Simulation summary

We ran LDA on CdZnS2 [P3m1] and found that its electron effective mass m* is 0.13 m_e.

We ran rev-vdW-DF2 on a 2D form of tungsten telluride (WTe2) (2L, θ = 180°, Te atop W) and found that its ionization energy is 4.9 eV.

We ran LDA on LiCuClBr [Pm] (2 + 2 superlattice) and found that its ΔE_f is -1.2 eV/atom.

When MnCuCdAl [#99] is calculated with PBEsol, the magnetization M is 0.7 μ_B/atom.